When ReSSe in #187 is calculated with PBE+D3(BJ) (remark: without LO-TO splitting), the highest-frequency Γ mode without LO–TO splitting is 343 cm-1.